At the r2SCAN+rVV10 level, SiMe3(NHSiMe3) adsorbed on W(110), with half a layer of O in threefold hollows (2×1) (coverage 0.88 per nm², intact) shows a shortest bond from adsorbate H to surface W of 2.59 Å and a largest change in d(Si–C) from the free to the adsorbed molecule of 0.012 Å.